Calculated properties

[r2SCAN] Mg7Pt8Tl (I4/mmm, no. 139): formation energy = -0.81 eV/atom
[r²SCAN+U] NaFeO3 (Imma, no. 74): elastic shear modulus = 74 GPa, E = 179 GPa
[r²SCAN+rVV10] CsGa3Te4 (Cmmm, no. 65): magnetization M = 0.00 Bohr magnetons per atom
[HSE06] ScSiTeSe2 (P-1, no. 2): theoretical direct band gap = 1.79 eV, theoretical band gap including spin-orbit coupling = 1.50 eV
[r2SCAN] BaCu2Au3 (P6/mmm): formation energy = -0.36 eV/atom
[r²SCAN+rVV10] ZnGa2SiAs4 (I-42m, no. 121): theoretical electronic band gap = 1.30 eV
[r2SCAN] CrB-type niobium monoboride (111) surface (Cmcm, no. 63) (remark: on (111), with the saddle 0.31 eV below the gas): r2SCAN NH3(g) dissociative chemisorption barrier = 0.00 eV
[r2SCAN] Na3CuAg2As2 (C2/m, no. 12): magnetization M = 0.00 Bohr magnetons per atom
[r2SCAN] Ag3VSe4 (P-43m, no. 215): mass density = 4.90 g/cm^3, decomposition energy (negative if stable) = 6 meV per atom, cohesive energy (E_coh) = 3.31 eV/atom
[r2SCAN] KAu3Ga4 (P4/mmm, no. 123): formation energy = -0.27 eV/atom
[r2SCAN] V2W4O17 (C2/m, no. 12): volume per atom = 14.3 Å³/atom
[HSE06+D3] RbMgAs (P4/nmm, no. 129): magnetization M = 0.00 Bohr magnetons per atom
[r²SCAN+U+rVV10] Co6O7 (C2/m, no. 12): B0 = 135 GPa
[HSE06] Na2Li4SbAs (I4_1/amd, no. 141): theoretical electronic band gap = 1.44 eV
[r2SCAN] Ca7GeTe8F48 (010) surface (Imm2, no. 44) (remark: perhaps lowered by a distortion): surface formation energy = 0.16 J/m2
[the study of doping limits (r²SCAN, against HSE06's band edges)] Ag2HgGeS4 (I-42m, no. 121): E_pin(p-type) − E_VBM = 0.38 eV, n-type doping limit (E_CBM − EF) = 0.10 eV